First-principles data

We ran r2SCAN-D4//ωB97X-D3(BJ) on the gas-phase dissociative ionization e⁻ + RhCp(cod) → RhCp⁺ + cod + 2 e⁻ (cod: 1,5-cyclooctadiene) (remark: not checked against measurements) and found that its thermochemical threshold E_th(0 K) is 10.40 eV.

When the gas-phase ion-pair formation e⁻ + SiMeI → SiMe⁺ + I⁻ + e⁻ is calculated with CCSD(T)//ωB97X-D3(BJ) (remark: not checked against measurements), the thermochemical threshold E_th(0 K) is 7.09 eV.

When the gas-phase dissociative electron attachment e⁻ + BiO → Bi⁻ + O is calculated with CCSD(T)//ωB97X-D3(BJ) (remark: not checked against measurements), the thermochemical threshold E_th(0 K) is 2.59 eV.

We ran PBE0-D3(BJ)//ωB97X-D3(BJ) on the electron-impact fragmentation of PCl3 gas into the cation PCl2⁺ and the atomic anion Cl⁻ (remark: not checked against measurements) and found that its thermochemical threshold E_th(0 K) is 8.42 eV.

When dissociative electron attachment to gas-phase InCl(OH)2 yielding In(OH)2⁻ + Cl is calculated with r2SCAN-D4//ωB97X-D3(BJ) (remark: not checked against measurements), the thermochemical threshold E_th(0 K) is 1.41 eV.

We ran ωB97M-V//ωB97X-D3(BJ) on the gas-phase dissociative ionization e⁻ + isoprene → CH2CHCCH2⁺ + CH3 + 2 e⁻ (parent molecule: 2-methyl-1,3-butadiene) and found that its thermochemical threshold E_th(0 K) is 11.23 eV.

We ran r2SCAN-D4//ωB97X-D3(BJ) on the gas-phase dissociative electron attachment e⁻ + SiPh(OMe)3 → SiPh(OMe)2 + OCH3⁻ (remark: not checked against measurements) and found that its thermochemical threshold E_th(0 K) is 3.50 eV.

We ran ωB97M-V//ωB97X-D3(BJ) on dissociative electron attachment to gas-phase TaF5(C2H4) yielding F⁻ and TaF4(C2H4) (remark: not checked against measurements) and found that its thermochemical threshold E_th(0 K) is 2.38 eV.

When the gas-phase dissociative ionization e⁻ + MoO(OEt) → Mo(OEt)⁺ + O + 2 e⁻ is calculated with PBE0-D3(BJ)//ωB97X-D3(BJ) (remark: not checked against measurements), the thermochemical threshold E_th(0 K) is 13.56 eV.

When the gas-phase dissociative ionization e⁻ + InMe(NHMe) → InMe + NHMe⁺ (rearranged) + 2 e⁻ is calculated with r2SCAN-D4//ωB97X-D3(BJ) (remark: not checked against measurements), the thermochemical threshold E_th(0 K) is 7.51 eV.

When the gas-phase electron-impact dissociative ionization e + IrBr4 → IrBr3⁺ + Br + 2e is calculated with B2GP-PLYP-D3(BJ)//ωB97X-D3(BJ) (remark: not checked against measurements; a ground state's spin is unsure), the thermochemical threshold E_th(0 K) is 10.93 eV.

We ran PBE0-D3(BJ)//ωB97X-D3(BJ) on the gas-phase dissociative ionization e⁻ + In(MeCp)Me2 → In(MeCp)Me + CH3⁺ + 2 e⁻ (remark: not checked against measurements) and found that its thermochemical threshold E_th(0 K) is 12.42 eV.